Nb3 O8 V1 (Cmmm) (-3% uniaxial strain along [010]) was studied in r2SCAN meta-GGA (remark: not the ground state), where its volume per atom equals 11.3 Å³ per atom.

GaBNAs (P3m1) (at 0.5 GPa) was studied in rev-vdW-DF2, where its volume per atom equals 14.0 Å³ per atom.